Simulation summary

According to r2SCAN, ZrC in P63/mmc (at 5 GPa) has a (V − V_0)/V_0 of -2.100 %. At the WC level, NaCl-type ErSb shows a magnetic moment of 1.34 μB per atom. At the PBEsol level, GaMn3 in No. 223 ([111] axis strained uniaxially by -0.5%) shows a magnetic moment of 0.21 μB per atom. Experimentally, unstrained GaMn3 (D022, I4/mmm) has a saturation moment per atom of 0.26 μB. At the HSE06 level, ordered Sc0.25In0.5Ga0.25N in No. 8 (-1.5% (001) biaxial strain) shows a calculated energy band gap of 2.09 eV.